Computed values

r2SCAN gives a Zn atom (bonded to 5 O; 3.48 Å from the defect) at an O vacancy holding one H (charge +1; as H on metal; the missing O was bonded to 4 In; nearest metals In at 2.0 Å, In at 2.3 Å, In at 2.6 Å, In at 2.7 Å and Ga at 3.4 Å) in amorphous In-Ga-Zn-O (In:Ga:Zn = 10:1:1) (remark: such values missed their lab check; a learned potential made the glass) a ⁶⁷Zn quadrupole coupling C_Q (eQV_zz/h) of 15.5 MHz and an asymmetry η_Q of the quadrupole coupling tensor of 0.64.